1. GaRbCl₃ in C2/m: HSE06 calculated band gap 5.1 eV
2. RuMoTi₂ in Fm-3m: HSE06 average DOS within approximately ±0.2 eV of the Fermi level 0.753 states/eV per atom, Fermi velocity averaged over the Fermi surface 5.889 10⁵ m/s
3. AlRu₃Ti₄ in P4/mmm: PET-OMAD-S (machine-learned potential) elastic stiffness constant C44 87.43 GPa, Poisson's ratio (Voigt–Reuss–Hill average) 0.290, speed of sound (longitudinal, polycrystalline) 6.160 km s⁻¹, transverse sound velocity vt of the polycrystalline aggregate 3.352 km s⁻¹, elastic-constant Debye temperature TD 456.7 K
4. Ti₂B in R3m: r²SCAN average DOS within approximately ±0.2 eV of the Fermi level 0.668 states/eV per atom
5. CuInSnTe4 in I-4: LDA VRH shear modulus G 17.52 GPa, VRH Young's modulus 44.36 GPa, elastic stiffness constant C11 46.81 GPa, elastic stiffness constant C12 21.57 GPa, elastic stiffness constant C13 25.23 GPa, elastic stiffness constant C33 47.02 GPa
6. Mn₂Sr₂OTe₂F₂ in I4/mmm, -0.5% uniaxial strain along [110]: HSE06 cell parameter a 4.220 Å, unit cell dimension c 20.61 Å, volumetric mass density 5.379 g/cm³, mean distance to the closest neighbouring atom 2.482 Å, minimum first-shell distance around O 2.110 Å, longest O bond length in the first coordination shell 2.110 Å
7. YSc₂Ba in P4/mmm: r²SCAN formation energy from the elements 0.3 eV per atom
8. Au₃Na₂KSbP in R3m: PBEsol mean atomic volume 24 A^3/atom
9. TaWMo2P4 in Pmm2: r²SCAN mean atomic volume 15 A^3/atom
10. CuSiSbS in R3m: r²SCAN elastic-constant Debye temperature TD 339.2 K
11. MoZrS₄ in Cm: r²SCAN+D3(BJ) (remark: without LO-TO splitting) ω_max(Γ) 390 cm-1
12. AuCuY₂ in Fm-3m, on the lattice of Y2CuGa: PBEsol electrical resistivity at 300 K 28 uOhm cm
13. rhombohedral GaLaO₃: LDA formation energy from the elements -3.0 eV per atom
14. CuCd₅ in P4/mmm: r²SCAN+D4+SOC average DOS within approximately ±0.2 eV of the Fermi level 0.348 states/eV per atom
15. Ni₄PdSr in P-6m2: HSE12s (remark: doubtful: the run may have ended in a false, metastable or unconverged electronic or spin state) magnetization M 0.7 Bohr magnetons per atom
16. Cd₈Se₅Te₃ in P3m1: Stillinger-Weber (force field) mean atomic volume 30 A^3/atom
17. Cd3Hg2Te5 in Imm2: r²SCAN+D3(BJ)-ATM calculated minimum direct energy gap 0.441 eV
18. CdHgZn2S4 in Cm, +0.75% uniaxial strain along [010]: Stillinger-Weber (force field) strain energy 0.373 meV atom⁻¹, stress along the uniaxial loading direction (positive for tension) 0.734 GPa
19. NiNb₁₁ in Immm: SevenNet-0 (machine-learned potential) B0 178 GPa
20. Hg₂Cd₃S₅ in R3m, -3% uniaxial strain along [0001]: optB86b-vdW calculated band gap 0.2 eV
21. ScK₂Cl₅ in P4/mmm: N12-SX calculated minimum direct energy gap 4.865 eV
22. Cu₂LuLaO₂Te₂ in P4mm: WC (remark: doubtful: it includes the strain energy of another functional's geometry) formation energy from the elements -1.8 eV per atom
23. Hg₂Be₂STe₃ in Pmm2: HISS calculated minimum direct energy gap 1.334 eV
24. AlAg₄ in Immm: HSE06 mean atomic volume 17 A^3/atom
25. Al₃CuSc₂ in Cm: HSE06 average DOS within approximately ±0.2 eV of the Fermi level 0.554 states/eV per atom, VRH shear modulus G 63.24 GPa, VRH Young's modulus 153.0 GPa, Poisson's ratio (Voigt–Reuss–Hill average) 0.209, speed of sound (longitudinal, polycrystalline) 6.870 km s⁻¹, transverse sound velocity vt of the polycrystalline aggregate 4.165 km s⁻¹
26. In₂Pd in I4/mcm: PET-OMat-S (machine-learned potential) B0 73 GPa
27. SnSi5P8 in Pm: r²SCAN (remark: doubtful: the cells may differ in a second way, such as a distortion that only some of them made, so their differences needn't come from the stated change) formation energy from the elements -0.1 eV per atom
28. B₃AlN₃As in Pm: MACE-MPA-0 (machine-learned potential) (remark: doubtful: it relaxed to a cell whose proportions differ from the given one's by over 8%) B0 118 GPa
29. Zn₂RhBa in R-3m: HSE03+SOC average DOS within approximately ±0.2 eV of the Fermi level 0.408 states/eV per atom
30. In4AlP4Sb in Imm2: LDA mean atomic volume 25 A^3/atom
31. Cr₃W₂Si in Amm2: r²SCAN (remark: without LO-TO splitting) ω_max(Γ) 364 cm-1
32. Cu₂MgCa₃ in P4/mmm: PET-OMat-S (machine-learned potential) mean atomic volume 25 A^3/atom